Formula, Space group, System, Method, Remark, Result
antifluorite magnesium germanide, "Fm-3m, No. 225", "As incorporated on the Ge sublattice (As_{Ge}), 1-in-8 replacement", GGA-PBE, -, substitution energy -0.5 eV
ordered Ga1.5Al0.5S3, "R3, No. 146", -, r²SCAN, -, volume 18 Å³ per atom
(0001)-oriented α-quartz germania surface, -, 7.6 Å thick, DFT-LDA, -, electron affinity 5.8 eV
Ga4Te2SeS, -, sheet, r²SCAN, doubtful, ionization potential 5.7 eV